Simulation summary

dication [Ru(C6H12NO4)(H2O)2]²⁺ in water, octahedral, doublet, ligand bound by 2 alcohol OH, 1 amine N and 1 carboxyl O, protonated at coordinated alcohol O ×2; ligand, in any protonation state: bicinate / B3LYP-D4/C-PCM with no outer waters / bond length from Ru to the ligand's carboxyl O 1.970 Å / bond length from Ru to the ligand's alcohol OH 2.043 Å / bond length from Ru to the ligand's amine N 2.068 Å / shortest bond length from Ru to water 2.116 Å / longest bond length from Ru to water 2.146 Å